Relaxed structures from a DFT study of Mo on Si's site at the C core of the basal 90° Shockley partial in SiC (P63mc)

They can include metastable forms and reference structures, such as a clean host or a free molecule. Learned potentials proposed many of the starting structures, and made any amorphous part.

The defect in the dipole's cell (C448MoSi447, charge -1, net moment 1 μB), relaxed in r2SCAN:
896
Lattice="19.5304 -20.1947 -1.4829 17.7455 20.1947 1.5496 0 0 12.3107" pbc="T T T"
C 7.017 -2.969 -0.084
Si 5.321 -2.237 -0.082
C 19.099 -17.971 -0.022
Si 20.901 -17.35 -0.018
C 20.984 -15.452 0.003
C 15.689 -15.424 -0.009
Si 17.464 -14.802 0
Si 22.779 -14.83 0.011
C 17.5 -12.908 0.018
C 22.816 -12.921 0.032
Si 15.737 -12.276 0.016
Si 21.043 -12.288 0.028
C 10.429 -10.415 0.022
C 15.737 -10.397 0.031
C 21.053 -10.391 0.043
Si 13.964 -9.778 0.03
Si 19.273 -9.76 0.041
C 8.649 -7.95 0.007
C 13.943 -7.901 0.045
Si 10.421 -7.35 0.033
C 31.81 -5.316 0.031
Si 6.937 -4.844 -0.036
Si 28.178 -4.574 0.038
C 33.73 -2.811 0
C 28.168 -2.6 0.003
Si 31.964 -2.149 -0.018
Si 26.39 -12.313 0.051
C 26.4 -10.393 0.055
Si 24.62 -9.747 0.053
C 19.252 -7.864 0.056
C 24.616 -7.829 0.065
C 29.972 -7.822 0.053
Si 15.697 -7.258 0.053
Si 21.023 -7.231 0.064
Si 26.399 -7.177 0.067
C 10.414 -5.504 0.051
C 15.648 -5.376 0.073
C 20.97 -5.339 0.082
C 26.383 -5.255 0.081
Si 12.14 -4.807 0.063
Si 17.394 -4.728 0.08
Si 22.738 -4.693 0.092
C 12.089 -2.93 0.091
C 17.285 -2.836 0.101
C 22.623 -2.799 0.121
Si 10.325 -2.345 0.077
Si 15.488 -2.219 0.104
Si 20.796 -2.187 0.111
Si 26.225 -2.075 0.131
C 10.096 -0.501 0.141
C 15.274 -0.334 0.128
C 20.581 -0.304 0.13
Si 18.774 0.322 0.115
Si 13.442 0.274 0.152
Si 24.048 0.37 0.191
C 25.842 -0.22 0.299
C 29.619 -0.194 1.305
C 2.889 -0.322 1.447
Si 4.726 0.275 1.389
Si 31.408 0.387 1.429
Si 18.244 -17.334 1.518
C 23.655 -15.469 1.549
C 18.328 -15.442 1.536
Si 14.833 -14.776 1.532
Si 20.112 -14.814 1.544
Si 7.769 -7.341 1.539
C 7.779 -5.483 1.526
C 4.426 -2.888 1.473
C 30.995 -2.758 1.534
Si 7.825 -2.457 1.516
Si 2.704 -2.215 1.47
Si 34.665 -2.185 1.533
Si 29.207 -2.05 1.502
C 7.798 -0.646 1.469
C 34.871 -0.292 1.497
Si 36.676 0.331 1.513
C 4.934 2.18 1.46
C 31.584 2.275 1.502
Si 6.773 2.787 1.472
Si 33.359 2.882 1.518
Si 28.166 3.022 1.526
C 6.819 4.697 1.517
C 28.179 4.869 1.541
Si 29.949 5.452 1.541
Si 10.43 10.44 1.545
C 15.798 12.31 1.533
C 21.1 12.282 1.539
Si 17.583 12.932 1.532
Si 22.873 12.89 1.54
Si 12.241 12.976 1.531
C 17.64 14.823 1.513
C 22.908 14.764 1.52
Si 14.096 15.486 1.508
Si 19.433 15.452 1.51
C 19.547 17.346 1.484
Si 17.807 17.995 1.482
C 14.857 -12.894 1.552
C 20.152 -12.913 1.563
C 25.487 -12.936 1.586
Si 13.092 -12.27 1.551
Si 18.384 -12.283 1.56
Si 23.712 -12.293 1.576
C 13.088 -10.405 1.565
C 18.389 -10.394 1.576
C 23.725 -10.387 1.588
Si 11.313 -9.803 1.563
Si 16.614 -9.764 1.574
Si 21.943 -9.754 1.585
Si 27.292 -9.746 1.597
C 11.302 -7.942 1.571
C 16.59 -7.876 1.589
C 21.929 -7.85 1.6
C 27.296 -7.816 1.603
Si 13.053 -7.292 1.583
Si 18.353 -7.243 1.597
Si 23.707 -7.209 1.607
Si 29.079 -7.169 1.591
C 13.018 -5.419 1.603
C 18.298 -5.356 1.616
C 23.666 -5.31 1.625
C 29.091 -5.234 1.578
Si 9.542 -4.884 1.578
Si 14.751 -4.749 1.613
Si 20.055 -4.714 1.624
Si 30.922 -4.659 1.566
Si 25.446 -4.645 1.63
C 9.551 -3.033 1.616
C 14.65 -2.858 1.638
C 19.938 -2.821 1.647
Si 12.858 -2.254 1.643
Si 18.129 -2.201 1.642
C 10.505 2.102 1.625
C 15.942 2.202 1.632
C 21.252 2.229 1.638
C 26.431 2.39 1.637
Si 12.301 2.766 1.626
Si 17.702 2.837 1.627
Si 22.988 2.877 1.641
C 12.242 4.676 1.593
C 17.618 4.726 1.604
C 22.923 4.761 1.608
Si 8.632 5.292 1.556
Si 14.023 5.331 1.594
Si 19.381 5.364 1.602
Si 24.665 5.432 1.595
C 8.639 7.227 1.554
C 13.995 7.241 1.574
C 19.341 7.257 1.581
C 24.644 7.301 1.577
C 29.955 7.321 1.559
Si 12.208 7.868 1.567
Si 17.56 7.879 1.576
Si 22.87 7.895 1.579
Si 28.181 7.923 1.562
C 12.208 9.783 1.552
C 17.55 9.77 1.557
C 22.857 9.766 1.564
Si 15.776 10.408 1.551
Si 21.089 10.397 1.558
Si 26.398 10.383 1.566
C 25.352 -2.745 1.667
Si 23.489 -2.156 1.664
C 12.565 -0.377 1.712
C 17.927 -0.316 1.655
C 23.222 -0.278 1.716
Si 10.643 0.189 1.732
Si 16.111 0.308 1.66
Si 21.422 0.338 1.673
Si 26.624 0.545 1.881
Si 28.831 0.549 2.808
Si 7.252 0.245 2.932
C 6.966 -3.028 3.049
Si 5.294 -2.265 3.017
C 5.466 -0.361 2.986
C 32.232 -0.262 2.982
Si 2.048 0.317 2.987
Si 34.031 0.349 3.031
C 7.635 2.118 3.02
C 2.232 2.211 3.005
C 29.008 2.395 3.043
Si 4.051 2.822 3.001
Si 30.767 2.944 3.048
Si 16.775 15.465 3.048
C 16.888 17.362 3.026
C 19.097 -17.97 3.058
Si 20.898 -17.347 3.064
C 20.982 -15.451 3.082
C 15.689 -15.424 3.069
Si 17.463 -14.802 3.077
Si 22.776 -14.828 3.091
C 17.5 -12.908 3.095
C 22.815 -12.92 3.11
Si 15.737 -12.275 3.094
Si 21.043 -12.287 3.106
Si 26.389 -12.312 3.13
C 10.429 -10.415 3.098
C 15.736 -10.396 3.109
C 21.053 -10.391 3.12
C 26.4 -10.393 3.134
Si 13.963 -9.776 3.106
Si 19.273 -9.76 3.118
Si 24.62 -9.747 3.131
C 8.647 -7.949 3.083
C 13.942 -7.899 3.12
C 19.252 -7.864 3.133
C 24.616 -7.829 3.143
C 29.972 -7.823 3.131
Si 10.417 -7.344 3.105
Si 15.696 -7.257 3.129
Si 21.023 -7.231 3.141
Si 26.399 -7.177 3.145
C 10.405 -5.492 3.12
C 15.646 -5.374 3.148
C 31.81 -5.316 3.108
Si 6.917 -4.877 3.068
Si 12.133 -4.806 3.143
Si 28.178 -4.574 3.115
C 33.73 -2.811 3.078
C 28.168 -2.601 3.08
Si 31.964 -2.149 3.06
C 34.202 2.239 3.056
Si 9.526 2.677 3.129
C 9.521 4.622 3.113
C 14.938 4.709 3.138
C 20.279 4.737 3.146
C 25.547 4.832 3.135
C 30.812 4.817 3.075
Si 5.928 5.342 3.05
Si 11.318 5.292 3.122
Si 16.71 5.352 3.137
Si 22.032 5.382 3.142
Si 27.301 5.467 3.091
C 11.311 7.221 3.105
C 16.673 7.251 3.117
C 21.997 7.267 3.121
C 27.296 7.327 3.099
Si 9.531 7.867 3.094
Si 14.886 7.872 3.111
Si 20.221 7.883 3.117
Si 25.521 7.914 3.112
C 9.538 9.792 3.084
C 14.882 9.773 3.093
C 20.207 9.765 3.099
C 25.512 9.773 3.105
Si 13.105 10.418 3.087
Si 18.438 10.403 3.093
Si 23.739 10.388 3.1
C 13.125 12.33 3.072
C 18.455 12.297 3.074
C 23.74 12.26 3.084
Si 14.918 12.945 3.069
Si 20.232 12.917 3.074
C 14.972 14.841 3.051
C 20.283 14.803 3.055
Si 22.066 15.42 3.054
C 20.97 -5.339 3.16
C 26.383 -5.255 3.158
Si 17.392 -4.726 3.156
Si 22.739 -4.693 3.169
C 12.069 -2.922 3.178
C 17.279 -2.834 3.177
C 22.624 -2.799 3.198
Si 10.296 -2.382 3.197
Si 15.478 -2.217 3.178
Si 20.796 -2.187 3.188
Si 26.226 -2.075 3.209
C 15.252 -0.332 3.201
C 20.582 -0.303 3.207
Si 13.409 0.274 3.229
Si 18.775 0.323 3.191
C 13.244 2.17 3.174
C 18.609 2.215 3.17
C 23.869 2.26 3.186
Si 15.018 2.815 3.165
Si 20.359 2.851 3.171
Si 25.571 2.971 3.173
Si 24.049 0.37 3.268
C 9.837 -0.553 3.447
C 25.843 -0.22 3.376
C 8.247 -0.552 4.225
C 29.618 -0.194 4.383
Si 7.868 -2.392 4.539
C 2.871 -0.32 4.54
Si 4.675 0.296 4.52
Si 31.408 0.387 4.507
C 4.913 2.19 4.549
C 17.984 19.89 4.541
Si 18.242 -17.333 4.598
C 23.653 -15.467 4.631
C 18.327 -15.441 4.615
Si 14.833 -14.776 4.61
Si 20.111 -14.813 4.623
C 14.857 -12.893 4.629
C 20.151 -12.912 4.641
Si 13.092 -12.27 4.628
Si 18.384 -12.283 4.638
C 13.088 -10.405 4.641
Si 11.313 -9.802 4.638
C 11.301 -7.94 4.644
Si 7.767 -7.355 4.621
C 7.779 -5.506 4.61
Si 30.922 -4.659 4.644
C 4.41 -2.886 4.561
C 30.995 -2.758 4.611
Si 2.69 -2.217 4.557
Si 34.663 -2.185 4.612
Si 29.207 -2.05 4.58
C 34.868 -0.292 4.578
Si 36.671 0.332 4.596
C 31.584 2.275 4.58
Si 6.754 2.787 4.558
Si 33.359 2.882 4.596
Si 28.166 3.021 4.604
C 6.811 4.691 4.593
C 28.179 4.869 4.619
Si 8.624 5.286 4.638
Si 29.949 5.452 4.618
C 8.636 7.222 4.632
C 29.954 7.32 4.637
Si 12.204 7.863 4.643
Si 28.18 7.923 4.639
C 12.207 9.779 4.628
C 17.55 9.77 4.635
C 22.856 9.765 4.641
Si 10.43 10.439 4.622
Si 15.776 10.407 4.629
Si 21.087 10.394 4.635
Si 26.398 10.383 4.642
C 15.798 12.309 4.611
C 21.094 12.277 4.617
Si 17.582 12.931 4.61
Si 22.866 12.88 4.619
Si 12.241 12.976 4.608
C 22.894 14.747 4.603
C 17.639 14.822 4.592
Si 14.096 15.485 4.586
Si 19.43 15.45 4.589
C 19.542 17.345 4.567
Si 17.801 17.994 4.562
C 25.487 -12.94 4.665
Si 23.712 -12.294 4.655
C 18.389 -10.394 4.653
C 23.725 -10.387 4.666
Si 16.614 -9.764 4.651
Si 21.943 -9.755 4.663
Si 27.292 -9.746 4.675
C 16.59 -7.875 4.665
C 21.929 -7.85 4.678
C 27.296 -7.816 4.681
Si 13.053 -7.294 4.658
Si 18.353 -7.243 4.674
Si 23.707 -7.209 4.684
Si 29.079 -7.169 4.669
C 13.018 -5.421 4.677
C 18.298 -5.355 4.692
C 23.666 -5.31 4.702
C 29.091 -5.234 4.656
Si 9.537 -4.91 4.666
Si 14.751 -4.75 4.689
Si 20.055 -4.714 4.701
Si 25.446 -4.645 4.708
C 9.548 -3.079 4.717
C 14.65 -2.858 4.714
C 19.938 -2.821 4.722
C 25.353 -2.745 4.744
Si 12.859 -2.258 4.725
Si 18.128 -2.201 4.716
Si 23.489 -2.156 4.741
C 17.926 -0.316 4.727
Si 16.108 0.308 4.729
Si 21.424 0.338 4.749
C 10.5 2.087 4.705
C 15.942 2.202 4.706
C 21.253 2.229 4.715
C 26.431 2.39 4.714
Si 12.299 2.765 4.701
Si 17.703 2.836 4.703
Si 22.989 2.877 4.718
C 12.236 4.671 4.67
C 17.618 4.726 4.681
C 22.924 4.761 4.685
Si 14.02 5.329 4.671
Si 19.381 5.365 4.68
Si 24.665 5.432 4.672
C 13.993 7.239 4.651
C 19.341 7.257 4.659
C 24.644 7.301 4.654
Si 17.559 7.879 4.653
Si 22.87 7.895 4.656
C 12.561 -0.378 4.795
C 23.223 -0.278 4.792
Si 10.672 0.185 4.899
Si 26.624 0.545 4.959
Si 7.471 0.212 5.859
Si 28.831 0.549 5.886
C 5.593 -0.36 5.998
C 19.096 -17.969 6.137
Si 20.897 -17.345 6.145
C 15.688 -15.424 6.146
Si 6.931 -4.854 6.132
C 7.003 -2.982 6.091
Si 5.322 -2.256 6.08
Si 31.963 -2.149 6.138
C 32.23 -0.262 6.06
Si 2.045 0.321 6.079
Si 34.028 0.349 6.11
C 7.675 2.111 6.072
C 2.229 2.214 6.088
C 34.201 2.24 6.134
C 29.008 2.395 6.121
Si 4.045 2.829 6.091
Si 30.767 2.944 6.126
Si 5.928 5.338 6.132
C 13.125 12.329 6.149
Si 14.918 12.945 6.146
C 14.971 14.841 6.129
C 20.279 14.801 6.135
Si 22.059 15.416 6.135
Si 16.774 15.465 6.127
C 16.886 17.362 6.106
C 20.981 -15.449 6.161
Si 17.463 -14.801 6.155
Si 22.776 -14.827 6.172
C 17.5 -12.908 6.173
C 22.814 -12.919 6.189
Si 15.737 -12.276 6.171
Si 21.042 -12.287 6.184
Si 26.39 -12.313 6.208
C 10.43 -10.416 6.175
C 15.737 -10.397 6.186
C 21.053 -10.39 6.198
C 26.4 -10.393 6.211
Si 13.964 -9.778 6.183
Si 19.273 -9.76 6.196
Si 24.62 -9.747 6.208
C 8.65 -7.957 6.163
C 13.943 -7.901 6.195
C 19.252 -7.864 6.211
C 24.616 -7.829 6.221
C 29.972 -7.823 6.208
Si 10.42 -7.355 6.185
Si 15.697 -7.258 6.205
Si 21.023 -7.231 6.218
Si 26.399 -7.177 6.223
C 10.412 -5.508 6.201
C 15.648 -5.376 6.223
C 20.97 -5.339 6.236
C 26.383 -5.255 6.236
C 31.809 -5.316 6.186
Si 12.139 -4.818 6.222
Si 17.394 -4.727 6.232
Si 22.739 -4.693 6.247
Si 28.178 -4.574 6.193
C 33.729 -2.812 6.156
C 28.168 -2.6 6.158
C 13.249 2.17 6.247
C 18.611 2.215 6.245
Si 9.543 2.687 6.21
Si 15.021 2.816 6.239
Si 20.36 2.851 6.248
C 9.528 4.627 6.192
C 14.939 4.71 6.214
C 20.279 4.737 6.223
C 25.547 4.832 6.212
C 30.812 4.817 6.152
Si 11.32 5.295 6.202
Si 16.711 5.353 6.214
Si 22.033 5.382 6.22
Si 27.302 5.467 6.168
C 11.311 7.221 6.184
C 16.673 7.252 6.194
C 21.998 7.267 6.198
C 27.296 7.326 6.176
Si 9.531 7.866 6.171
Si 14.885 7.872 6.188
Si 20.221 7.883 6.195
Si 25.521 7.913 6.189
C 9.538 9.791 6.162
C 14.882 9.772 6.17
C 20.207 9.765 6.177
C 25.512 9.772 6.183
Si 13.105 10.417 6.164
Si 18.437 10.402 6.171
Si 23.738 10.384 6.178
C 18.454 12.297 6.152
C 23.738 12.254 6.162
Si 20.231 12.915 6.152
C 12.086 -2.936 6.258
C 17.284 -2.836 6.251
C 22.624 -2.799 6.275
Si 10.319 -2.406 6.282
Si 15.486 -2.218 6.252
Si 20.797 -2.187 6.264
Si 26.226 -2.075 6.286
C 15.264 -0.333 6.272
C 20.584 -0.304 6.281
Si 13.43 0.275 6.304
Si 18.779 0.323 6.264
Si 24.049 0.37 6.346
C 23.868 2.26 6.264
Si 25.571 2.971 6.251
C 25.842 -0.22 6.454
C 9.903 -0.574 6.553
C 8.319 -0.557 7.253
C 29.617 -0.194 7.461
C 4.429 -2.878 7.628
Si 7.895 -2.386 7.608
Si 2.706 -2.215 7.629
C 2.923 -0.32 7.599
Si 4.761 0.288 7.573
Si 31.407 0.387 7.585
C 4.936 2.183 7.618
Si 6.779 2.766 7.627
C 19.538 17.345 7.649
Si 17.798 17.995 7.644
C 17.983 19.891 7.625
Si 18.242 -17.333 7.676
C 23.659 -15.472 7.706
C 18.327 -15.44 7.693
Si 14.833 -14.776 7.688
Si 20.11 -14.812 7.702
C 14.858 -12.894 7.707
C 20.151 -12.912 7.719
C 25.489 -12.943 7.74
Si 13.093 -12.271 7.706
Si 18.384 -12.283 7.716
Si 23.714 -12.296 7.732
C 13.089 -10.406 7.719
C 18.389 -10.394 7.731
C 23.726 -10.388 7.743
Si 11.314 -9.806 7.717
Si 16.614 -9.765 7.729
Si 21.943 -9.755 7.741
C 11.304 -7.948 7.723
C 16.589 -7.876 7.743
Si 7.768 -7.352 7.695
Si 13.056 -7.3 7.736
Si 29.079 -7.169 7.746
C 7.78 -5.5 7.679
C 29.091 -5.234 7.734
Si 9.544 -4.919 7.744
Si 30.922 -4.659 7.722
C 30.995 -2.758 7.69
Si 34.662 -2.185 7.691
Si 29.206 -2.05 7.658
C 34.866 -0.291 7.655
Si 36.668 0.334 7.675
C 31.584 2.275 7.658
Si 33.358 2.882 7.674
Si 28.166 3.021 7.681
C 6.821 4.679 7.665
C 12.242 4.674 7.747
C 28.179 4.869 7.697
Si 8.629 5.287 7.717
Si 14.024 5.331 7.748
Si 24.665 5.431 7.75
Si 29.949 5.452 7.696
C 8.637 7.223 7.71
C 13.994 7.241 7.729
C 19.342 7.257 7.736
C 24.644 7.3 7.732
C 29.955 7.32 7.714
Si 12.206 7.865 7.72
Si 17.56 7.879 7.73
Si 22.87 7.894 7.734
Si 28.181 7.922 7.716
C 12.207 9.78 7.705
C 17.551 9.77 7.712
C 22.856 9.764 7.719
Si 10.43 10.44 7.699
Si 15.776 10.408 7.706
Si 21.089 10.395 7.713
Si 26.398 10.379 7.721
C 15.797 12.309 7.688
C 21.098 12.28 7.695
Si 17.582 12.931 7.688
Si 22.871 12.885 7.697
Si 12.241 12.976 7.685
C 17.638 14.822 7.67
C 22.904 14.758 7.678
Si 19.428 15.45 7.67
Si 14.096 15.485 7.664
Si 27.292 -9.745 7.753
C 21.929 -7.85 7.755
C 27.296 -7.816 7.758
Si 18.353 -7.243 7.751
Si 23.707 -7.209 7.762
C 13.026 -5.431 7.753
C 18.298 -5.356 7.769
C 23.666 -5.31 7.78
Si 14.757 -4.754 7.766
Si 20.056 -4.714 7.778
Si 25.445 -4.645 7.785
C 9.565 -3.093 7.795
C 14.667 -2.863 7.789
C 19.941 -2.822 7.799
C 25.352 -2.745 7.822
Si 12.884 -2.265 7.801
Si 18.133 -2.202 7.792
Si 23.488 -2.157 7.819
C 17.937 -0.317 7.8
Si 16.128 0.309 7.799
Si 21.422 0.338 7.827
C 10.519 2.079 7.78
C 15.948 2.203 7.78
C 21.252 2.229 7.793
C 26.43 2.39 7.792
Si 12.31 2.767 7.778
Si 17.707 2.838 7.779
Si 22.988 2.877 7.796
C 17.62 4.727 7.757
C 22.923 4.76 7.763
Si 19.382 5.365 7.757
C 12.61 -0.381 7.866
C 23.222 -0.279 7.87
Si 10.737 0.166 7.987
Si 26.623 0.545 8.037
Si 7.521 0.203 8.934
Si 28.83 0.549 8.964
C 5.639 -0.365 9.078
C 32.23 -0.262 9.139
Si 2.066 0.319 9.142
C 19.099 -17.97 9.212
Si 20.902 -17.348 9.218
C 20.983 -15.451 9.237
C 15.688 -15.424 9.224
Si 17.463 -14.802 9.233
Si 22.78 -14.83 9.247
Si 15.737 -12.276 9.249
C 8.65 -7.955 9.239
Si 6.934 -4.855 9.204
C 7.008 -2.989 9.152
C 33.728 -2.811 9.234
C 28.167 -2.601 9.236
Si 5.335 -2.256 9.156
Si 31.963 -2.149 9.216
Si 34.028 0.349 9.188
C 7.697 2.105 9.155
C 2.239 2.213 9.159
C 34.201 2.24 9.212
C 29.007 2.395 9.199
Si 4.061 2.819 9.167
Si 30.766 2.944 9.204
C 30.812 4.817 9.23
Si 5.935 5.33 9.208
Si 27.302 5.467 9.246
Si 9.533 7.868 9.249
C 9.538 9.793 9.239
C 14.883 9.774 9.247
Si 13.106 10.419 9.241
Si 18.438 10.403 9.249
C 13.125 12.331 9.226
C 18.456 12.298 9.23
C 23.739 12.255 9.239
Si 14.918 12.945 9.224
Si 20.233 12.917 9.23
C 14.971 14.841 9.207
C 20.285 14.804 9.211
Si 22.067 15.421 9.21
Si 16.773 15.465 9.205
C 16.884 17.361 9.185
C 17.499 -12.908 9.251
C 22.816 -12.921 9.265
Si 21.043 -12.288 9.261
Si 26.391 -12.313 9.284
C 10.43 -10.416 9.254
C 15.737 -10.397 9.264
C 21.053 -10.391 9.276
C 26.4 -10.393 9.288
Si 13.964 -9.779 9.262
Si 19.273 -9.76 9.274
Si 24.62 -9.747 9.286
C 13.943 -7.902 9.276
C 19.251 -7.864 9.289
C 24.616 -7.829 9.298
C 29.972 -7.822 9.286
Si 10.423 -7.358 9.262
Si 15.698 -7.259 9.284
Si 21.023 -7.231 9.296
Si 26.399 -7.176 9.3
C 10.421 -5.515 9.278
C 15.65 -5.378 9.303
C 20.97 -5.339 9.315
C 26.383 -5.255 9.314
C 31.809 -5.316 9.264
Si 12.152 -4.828 9.297
Si 17.397 -4.729 9.311
Si 22.739 -4.693 9.325
Si 28.178 -4.574 9.271
C 12.12 -2.956 9.328
C 17.291 -2.838 9.33
Si 10.364 -2.428 9.346
Si 15.498 -2.22 9.33
Si 20.796 -2.187 9.343
C 15.301 -0.334 9.34
Si 18.776 0.322 9.345
C 13.266 2.175 9.319
C 18.609 2.215 9.324
C 23.868 2.26 9.342
Si 9.564 2.694 9.284
Si 15.031 2.821 9.315
Si 20.359 2.851 9.326
Si 25.57 2.971 9.329
C 9.535 4.633 9.266
C 14.945 4.714 9.291
C 20.279 4.737 9.301
C 25.547 4.832 9.29
Si 11.326 5.3 9.279
Si 16.715 5.355 9.291
Si 22.032 5.381 9.298
C 11.314 7.226 9.261
C 16.675 7.253 9.272
C 21.997 7.266 9.276
C 27.296 7.326 9.254
Si 14.888 7.874 9.265
Si 20.221 7.883 9.273
Si 25.521 7.912 9.267
C 20.207 9.766 9.255
C 25.512 9.77 9.261
Si 23.738 10.384 9.255
C 22.624 -2.799 9.353
Si 26.225 -2.075 9.364
C 20.582 -0.304 9.361
Si 13.49 0.279 9.363
Si 24.048 0.369 9.424
C 25.842 -0.22 9.532
C 10.008 -0.605 9.578
C 8.491 -0.63 10.207
C 29.617 -0.194 10.539
C 4.431 -2.886 10.696
Si 7.923 -2.391 10.653
Si 2.712 -2.211 10.7
Si 29.206 -2.05 10.736
C 2.918 -0.319 10.66
C 34.871 -0.291 10.73
Si 4.784 0.278 10.663
Si 36.677 0.332 10.747
Si 31.407 0.387 10.663
C 4.946 2.179 10.696
C 31.584 2.275 10.736
Si 6.79 2.751 10.719
C 6.828 4.679 10.741
C 17.64 14.823 10.747
Si 14.096 15.486 10.742
Si 19.432 15.452 10.745
C 19.545 17.346 10.72
Si 17.805 17.995 10.717
C 17.993 19.891 10.691
Si 18.244 -17.334 10.751
C 23.66 -15.473 10.781
C 18.328 -15.441 10.77
Si 14.833 -14.776 10.766
Si 20.112 -14.814 10.777
C 14.857 -12.894 10.785
C 20.152 -12.913 10.796
C 25.49 -12.941 10.816
Si 13.092 -12.271 10.784
Si 18.384 -12.283 10.794
Si 23.715 -12.296 10.808
C 13.089 -10.405 10.798
C 18.389 -10.394 10.809
C 23.726 -10.388 10.821
Si 11.314 -9.804 10.796
Si 16.614 -9.765 10.807
Si 21.943 -9.755 10.819
Si 27.292 -9.745 10.83
C 11.303 -7.944 10.805
C 16.59 -7.876 10.822
C 21.929 -7.85 10.833
C 27.296 -7.816 10.836
Si 7.768 -7.349 10.772
Si 13.056 -7.298 10.818
Si 18.353 -7.243 10.83
Si 23.707 -7.209 10.84
Si 29.079 -7.169 10.824
C 7.784 -5.498 10.754
C 13.026 -5.429 10.838
C 18.298 -5.356 10.848
C 29.091 -5.234 10.812
Si 9.551 -4.92 10.818
Si 14.759 -4.754 10.846
Si 30.922 -4.659 10.8
C 30.995 -2.758 10.767
Si 34.665 -2.185 10.767
C 10.546 2.104 10.841
Si 12.323 2.783 10.848
Si 33.358 2.882 10.752
Si 28.166 3.021 10.759
C 12.254 4.687 10.823
C 17.619 4.726 10.836
C 22.923 4.76 10.841
C 28.179 4.869 10.774
Si 8.636 5.292 10.793
Si 14.03 5.337 10.825
Si 19.382 5.365 10.835
Si 24.665 5.431 10.828
Si 29.949 5.452 10.774
C 8.639 7.227 10.786
C 13.999 7.245 10.806
C 19.342 7.257 10.814
C 24.644 7.3 10.81
C 29.955 7.32 10.792
Si 12.21 7.87 10.797
Si 17.56 7.88 10.809
Si 22.87 7.894 10.812
Si 28.181 7.922 10.795
C 12.209 9.784 10.782
C 17.551 9.771 10.791
C 22.857 9.764 10.797
Si 10.43 10.441 10.777
Si 15.776 10.408 10.784
Si 21.089 10.396 10.791
Si 26.398 10.38 10.798
C 15.798 12.31 10.766
C 21.098 12.28 10.772
Si 17.583 12.931 10.765
Si 22.871 12.886 10.773
Si 12.241 12.976 10.763
C 22.907 14.757 10.753
C 23.666 -5.31 10.858
Si 20.056 -4.714 10.857
Si 25.445 -4.645 10.863
C 9.583 -3.105 10.853
C 14.675 -2.865 10.868
C 19.94 -2.822 10.879
C 25.352 -2.745 10.9
Si 12.896 -2.262 10.873
Si 18.131 -2.202 10.874
Si 23.488 -2.157 10.897
C 12.695 -0.376 10.9
C 17.932 -0.317 10.886
C 23.221 -0.279 10.949
Si 16.119 0.308 10.888
Si 21.421 0.338 10.906
C 15.944 2.202 10.863
C 21.251 2.229 10.871
C 26.43 2.39 10.87
Si 17.704 2.837 10.86
Si 22.988 2.877 10.874
Si 10.87 0.193 10.977
Si 26.623 0.545 11.114
Si 28.83 0.549 12.042
C 5.534 -0.389 12.17
C 32.232 -0.262 12.215
Mo 7.939 0.154 12.154
Si 2.067 0.314 12.211
C 2.239 2.21 12.234
Si 4.061 2.817 12.236
Si 34.031 0.349 12.263
C 7.742 2.229 12.272
C 34.202 2.24 12.289
C 29.007 2.395 12.277
Si 30.766 2.944 12.281
C 9.558 4.664 12.341
C 30.812 4.817 12.308
Si 5.935 5.332 12.281
Si 27.301 5.467 12.324
C 11.321 7.235 12.338
C 27.296 7.327 12.332
Si 9.535 7.869 12.326
Si 14.887 7.874 12.344
Si 25.521 7.914 12.345
C 9.539 9.793 12.317
C 14.883 9.774 12.326
C 20.208 9.766 12.333
C 25.512 9.773 12.339
Si 13.105 10.419 12.32
Si 18.438 10.403 12.327
Si 23.738 10.386 12.333
C 13.125 12.331 12.305
C 18.456 12.298 12.307
C 23.74 12.257 12.316
Si 14.919 12.945 12.302
Si 20.233 12.918 12.307
C 14.972 14.841 12.284
C 20.286 14.803 12.287
Si 22.068 15.423 12.283
Si 16.775 15.465 12.282
C 16.888 17.362 12.259
C 13.25 2.172 12.406
C 18.609 2.215 12.404
C 23.868 2.26 12.419
Si 9.583 2.73 12.356
Si 15.021 2.817 12.398
Si 20.359 2.851 12.405
Si 25.57 2.971 12.406
C 14.941 4.712 12.371
C 20.278 4.737 12.379
C 25.547 4.832 12.368
Si 11.336 5.315 12.355
Si 16.712 5.353 12.37
Si 22.032 5.382 12.376
C 16.674 7.252 12.35
C 21.997 7.267 12.354
Si 20.221 7.883 12.351
C 17.994 19.89 13.767
